optB88-vdW run on Bi5SbSe9, atomically thin sheet finished: ionization potential = 6.00 eV
r2SCAN run on orthorhombic barium cerate(0 0 1) surface (Pnma, no. 62), 12.4 Å slab finished: ionization potential = 5.32 eV